First-principles data

Y2Zn6Sn (space group P-3m1) / r²SCAN+SOC / density of states N(E) averaged over approximately E_F ± 0.2 eV 0.581 states/eV per atom
Ca2CuO3 (space group Immm), -2% uniaxial strain along [100] / mTASK / density of states N(E) averaged over approximately E_F ± 0.2 eV 0.106 states/eV per atom
LiGdPtGe2 (space group #119) / AM05+U / density of states N(E) averaged over approximately E_F ± 0.2 eV 0.358 states/eV per atom / spin polarisation near the Fermi level -12.76 % / largest atomic spin magnetic moment 6.930 Bohr magnetons
V2Nb2CN3 (space group Amm2) / BEEF-vdW / density of states N(E) averaged over approximately E_F ± 0.2 eV 0.533 states/eV per atom